DFT results

## MoCu (space group R-3m)
SCAN results
density of states within about 0.2 eV of the Fermi energy: 0.680 states/eV per atom
Fermi-surface average of vF: 6.120 10⁵ m/s

## Ga3Fe4Si (space group No. 229)
MS2 results
density of states within about 0.2 eV of the Fermi energy: 1.044 states/eV per atom
spin polarization near the Fermi level: -16.45 %
largest local magnetic moment (spin contribution): 1.417 Bohr magnetons

## MoHf2Se4Te2 (space group No. 187)
rev-vdW-DF2 results
density of states within about 0.2 eV of the Fermi energy: 0.318 states/eV per atom

## Ga5Ir2Ba (space group No. 71)
BEEF-vdW results
density of states within about 0.2 eV of the Fermi energy: 0.428 states/eV per atom

## Hf2Pd3Au4 (space group C2/m), +2.4% uniaxial strain along [010], other dimensions held
GAM results
density of states within about 0.2 eV of the Fermi energy: 0.387 states/eV per atom

## AlCu3Pt4 (space group No. 139)
vdW-DF2 results
density of states within about 0.2 eV of the Fermi energy: 0.395 states/eV per atom

## AgKCl3 (space group No. 167), (0001) biaxial strain, ε = +0.8%
HSE06 results
remark: doubtful: the run may have ended in a false, metastable or unconverged electronic or spin state
density of states within about 0.2 eV of the Fermi energy: 0.225 states/eV per atom

## NiCo5Fe2 (space group No. 139)
r2SCAN results
density of states within about 0.2 eV of the Fermi energy: 0.554 states/eV per atom
spin polarization near the Fermi level: -57.76 %
largest local magnetic moment (spin contribution): 2.899 Bohr magnetons
orbital part of the moment on the most strongly magnetic element: 0.049 Bohr magnetons